Simulation summary

Formula & Space group & Case & Method & Remark & Result \\
\hline
HfTi4N5 & I4/mmm & - & PET-MAD-S 1.6 (machine-learned potential) & - & mean atomic volume 10 Å^3/atom \\
Ca$_4$RhAg$_3$ & R$\bar{3}$m & - & DFT (PBEsol) & - & elastic modulus C$_{33}$ 86.20 GPa; elastic modulus C$_{44}$ 20.11 GPa; polycrystalline Poisson's ratio ν (Hill average) 0.305; isotropic aggregate V$_P$ 3.833 km s⁻¹; shear sound speed (polycrystalline) 2.030 km s⁻¹; Debye characteristic temperature from elastic data 238.4 K \\
Al3PtAu2 & P4/mmm & - & DFT-LDA & - & DOS near E$_F$ (about ±0.2 eV) 0.272 states/eV per atom \\
Ni$_4$Ag$_5$Cu & P4/mmm & - & HSE06 hybrid DFT & - & computed band-gap energy 0.0 eV \\
lithium rubidium molybdate (RbLiMoO$_4$) & P31c & - & DFT (PBEsol) & doubtful & m$_e$* 4.47 m_0 \\
Co$_5$In$_2$Ni & R3m & - & HISS & doubtful: the cells may be in different spin or electronic states, so their differences needn't come from the stated change & DOS near E$_F$ (about ±0.2 eV) 0.161 states/eV per atom; degree of spin polarisation around E$_F$ 14.47 %; largest single-site spin moment (m$_{max}$) 2.399 μ_B \\
Ga7AlTeSe7 & P3m1 & at 2 GPa & HSE06+D3 & - & unit-cell parameter a 3.756 Å; c-axis length 31.54 Å; ρ$_{calc}$ 5.151 g/cm3; average nearest-neighbor distance ⟨d$_{NN}$⟩ 2.448 Å; shortest Al–neighbor distance in the first coordination shell 2.436 Å; longest Al bond length in the first coordination shell 2.475 Å \\
Pb$_4$CdTe$_5$ & I4/mmm & - & HSE06 hybrid DFT & - & mean atomic volume 33 Å^3/atom \\
CaRh$_2$O$_6$ & P$\bar{3}$1m & in the unit cell of SrRh$_2$O$_6$ & r2SCAN meta-GGA & - & degree of spin polarisation around E$_F$ -99.30 %; largest single-site spin moment (m$_{max}$) 0.970 μ_B \\
TiSb3P & Pm & +2% uniaxial strain along [010] & HSE06 hybrid DFT & doubtful & E$_{strain}$ 2.871 meV per atom \\
ordered Hf$_{0.5}$Zr$_{0.5}$Pd$_3$ & P4/mmm & - & DFT (PBEsol) & doubtful: the average over energy may be far from the value at the Fermi level itself, and can even change the other way & DOS near E$_F$ (about ±0.4 eV) 0.598 states/eV per atom \\
Ba$_2$PdS & P4/mmm & - & RPA@r2SCAN & - & energy per atom referenced to the R$\bar{3}$m atomic arrangement -6.779 meV per atom \\